| compound | symmetry | theory | calculated minimum vertical gap between the valence and conduction bands [eV] | crystal density [g cm⁻³] | formation energy ΔE_cp relative to the most competing phases [meV/atom] |
|---|---|---|---|---|---|
| TlCuS (thallium copper sulfide) | P4/nmm | HSE06+D3 | 1.63 | 8.43 | -17 |